First-principles data

formula	symmetry	case	functional	remark	substitution energy [eV]
BaOsF6	R-3m	Y atom occupying a Ba lattice site, 1 in 4	PET-OMat-S (machine-learned potential)	-	0.76
TaWSi	Pnma	Nb atom occupying a Ta lattice site, 1 in 8	r2SCAN+SOC	-	-0.15
TiCo3	C2/m	Ta atom occupying a Ti lattice site (site 1 of 2), 1 in 9	r2SCAN	doubtful	0.36
ordered Mg0.75Hg0.25Se	Pmn21	Cd atom occupying a Hg lattice site, 1 in 4	rSCAN	doubtful: it includes the strain energy of another functional's geometry	-1.05